First-principles data

Compound & Space group & System & Functional & Remark & ΔE$_f$ [eV atom⁻¹] & experiment \\
\hline
Ni$_4$Pt$_2$FeTi & Pmmm, orthorhombic & - & DFT-LDA & - & -0.40 & - \\
CdGe$_2$SnTe$_5$ & P3m1, trigonal & - & optB88-vdW & - & -0.15 & - \\
Al4TeSe2S & P3m1 & - & r2SCAN+rVV10 & - & -0.74 & - \\
GeSiC$_2$ & P6$_3$mc, hexagonal & - & DFT (PBE) & - & 0.07 & - \\
Ga2AlAs3 & P63mc & - & r2SCAN meta-GGA & doubtful: it includes the strain energy of another functional's geometry & -0.50 & - \\
FeCS$_3$ & R$\bar{3}$c, rhombohedral & - & DFT (PBE) & doubtful: it includes the strain energy of another functional's geometry & 0.10 & - \\
In2GaAlSe6 & Cm & - & PBE+D3(BJ) & doubtful: it includes the strain energy of another functional's geometry & -0.55 & - \\
TaSi$_2$ (tantalum disilicide) & P6/mmm, hexagonal & - & DFT (PBEsol) & - & -0.08 & TaSi2 (hexagonal, P6222): formation enthalpy = -119.3 kJ/mol, or -0.4122 eV/atom \\
Sc2AgCu & P4mm & - & revTPSS & doubtful: it includes the strain energy of another functional's geometry & -0.12 & - \\
AuInSe & Cmme, orthorhombic & - & BLYP & doubtful: it includes the strain energy of another functional's geometry & -0.21 & - \\
wurtzite magnesium monosulfide & P6$_3$mc, hexagonal & relaxed from Cmc2_1 & DFT (PBEsol) & - & -1.42 & MgS (niningerite, Fm-3m): formation enthalpy = -348 kJ/mol (298.15 K) \\
Ga$_4$P$_2$AsSb & Pmm2, orthorhombic & - & SevenNet-l3i5 (machine-learned potential) & - & -0.30 & - \\
InS (indium(II) sulfide) & P6$_3$/mmc, hexagonal & - & PET-OMat-S (machine-learned potential) & - & -0.35 & InS (Pnnm): formation enthalpy = -138.1 kJ/mol (298.15 K) \\
Zn$_4$Cd$_3$MgO$_8$ & Pm, monoclinic & - & PBE+D3 & doubtful: it includes the strain energy of another functional's geometry & -1.41 & - \\
27R-carborundum & - & - & DFT (PBE) & doubtful: it includes the strain energy of another functional's geometry & -0.24 & SiC (3C, F-43m): formation enthalpy = -0.325 eV/atom (298 K) \\
ZnCdSe$_2$ & P3m1, trigonal & - & DFT (PBEsol) & - & -0.58 & - \\